Simulation summary

compound; symmetry; case; theory; remark; ΔE_f [eV]
Y3Ag3SnSe8; R-3m; neutral Y-on-Ag antisite defect, 30-atom host supercell, chemical potentials taken from the elemental phases; DFT-r2SCAN; -; -4.64
Ba8Pt5; Amm2; neutral missing Ba atom (9-fold site), 26-atom supercell, Pt-rich conditions; DFT-r2SCAN; -; 0.26
ScZrSnC; P-3m1; neutral Sn vacancy, 32-atom cell, from the pure elements; r2SCAN+SOC; doubtful: it includes the strain energy of another functional's geometry; 2.05
Zr3C2Sn; P63/mmc; neutral missing Zr atom (3-fold site), 36-atom host supercell, chemical potentials taken from the elemental phases; DFT (LDA); doubtful: it includes the strain energy of another functional's geometry; 5.52
Cs4Cu2SbBi; Amm2; neutral Sb-on-Bi antisite, 32-atom cell, from the pure elements; SevenNet-0 (machine-learned potential); -; -0.43
PtSeTe; P3m1; neutral Se vacancy (site 2 of 4), 36-atom cell, from the pure elements; rVV10; -; 1.64
ordered Mg0.5Hg0.25Zn0.25Te; Pm; neutral Mg self-interstitial, 32-atom host supercell, chemical potentials taken from the elemental phases; DFT-HSE06; doubtful: it includes the strain energy of another functional's geometry; -0.18
Y3CuSiSe7; P63; neutral Li interstitial, 24-atom cell, from the pure elements; PET-OMat-S+D3(BJ) (machine-learned potential); -; -0.22
La2Cu2Ga; C2/m; neutral Ga-on-Cu antisite defect, 35-atom host supercell, chemical potentials taken from the elemental phases; DFT-r2SCAN; -; -0.72
Cs2PdCuCl6; I4/mmm; neutral missing Cl atom (next to 1 Cu and 1 Pd), 30-atom host supercell, chemical potentials taken from the elemental phases; DFT-HSE06; doubtful: it includes the strain energy of another functional's geometry; 0.81
RhPt2Bi4; C2/m; neutral Rh-on-Bi antisite (5-fold site), 28-atom cell, from the pure elements; r2SCAN+SOC; doubtful: it includes the strain energy of another functional's geometry; 2.02
Sn2BiSb3Te8; Cm; neutral missing Sb atom (site 2 of 3), 42-atom host supercell, chemical potentials taken from the elemental phases; r2SCAN+rVV10; doubtful; 1.06
NbTi2Mo2S10; Cm; neutral missing Ti atom (site 2 of 2), 30-atom host supercell, chemical potentials taken from the elemental phases; rVV10; doubtful: the cell, or its vacuum, may be too small for this result; 5.26
In5Ga2P2As5; Imm2; neutral As-on-In antisite (next to 3 As and 1 P), 28-atom cell, from the pure elements; DFT-PBEsol; -; 1.61
TiV2MoO10; P4; neutral Cu at an interstitial site, 28-atom host supercell, chemical potentials taken from the elemental phases; DFT-r2SCAN; -; 0.51
Sr2NiCuAs2; P-6m2; neutral missing As atom (next to 3 Ni), 24-atom host supercell, chemical potentials taken from the elemental phases; MACE-MPA-0 (machine-learned potential); -; 3.28
CaYIr2Ga; C2; neutral Ir vacancy, 35-atom cell, from the pure elements; DFT-r2SCAN; -; 1.79
Nb5WCN5; Cm; neutral missing Nb atom (site 1 of 5), 36-atom host supercell, chemical potentials taken from the elemental phases; DFT-HSE06; doubtful: it includes the strain energy of another functional's geometry; 3.36
LaPd3S4; Pm-3n; neutral B at an interstitial site, 32-atom host supercell, chemical potentials taken from the elemental phases; PET-OMat-S (machine-learned potential); -; 2.01
Nb7Pt; R-3m; neutral missing Nb atom (site 2 of 3), 32-atom supercell, Pt-rich conditions; DFT-HSE06; doubtful: it includes the strain energy of another functional's geometry; 2.68
Zr5Cu3; P4/mmm; neutral missing Zr atom (site 1 of 3), 32-atom supercell, Zr-rich conditions; DFT (LDA); doubtful: it includes the strain energy of another functional's geometry; 2.85
Zr2NiSi3; Fmmm; neutral missing Zr atom (next to 2 Ni and 10 Si), 24-atom host supercell, chemical potentials taken from the elemental phases; BLYP; doubtful: it includes the strain energy of another functional's geometry; 2.53
CuI; -; neutral missing Cu atom in a sheet, 36-atom supercell, I-rich conditions; DFT-PBEsol; -; -0.65
Ti3Te; Pm-3n; neutral B at an interstitial site, 32-atom supercell, Ti-rich conditions; r2SCAN+SOC; doubtful: it includes the strain energy of another functional's geometry; 1.77
Pm2O3; P-3m1; neutral Li interstitial, 30-atom cell, Pm-rich; DFT-HSE06; doubtful: it includes the strain energy of another functional's geometry; 2.16
Ba4Ag2Ga; R-3m; neutral Ba vacancy (13-fold site), 28-atom cell, from the pure elements; DFT-HSE06; doubtful: it includes the strain energy of another functional's geometry; 1.77
Zr3Ni4Bi2Sb2; Fmm2; neutral Bi-on-Zr antisite defect (site 1 of 2), 33-atom host supercell, chemical potentials taken from the elemental phases; DFT-PBEsol; -; 3.18
Ta2MoAlN2; P21/m; neutral Al-on-Ta antisite defect (site 2 of 2), 24-atom host supercell, chemical potentials taken from the elemental phases; vdW-DF3-opt1; doubtful: it includes the strain energy of another functional's geometry; 0.19
BaScP2O8; P-3m1; neutral Ba self-interstitial, 36-atom host supercell, chemical potentials taken from the elemental phases; DFT-PBEsol; -; -8.33
ordered Ga0.25Al1.75NP; Cm; neutral Ga-on-Al antisite defect (site 1 of 7), 48-atom host supercell, chemical potentials taken from the elemental phases; PET-OMat-S (machine-learned potential); -; 1.48
ordered GaP0.25As0.5Sb0.25; Amm2; neutral missing Sb atom, 32-atom host supercell, chemical potentials taken from the elemental phases; SevenNet-0 (machine-learned potential); -; 1.58
K2CaSn2S4; C2/m; neutral Ca self-interstitial, 27-atom host supercell, chemical potentials taken from the elemental phases; DFT-HSE06; -; -1.45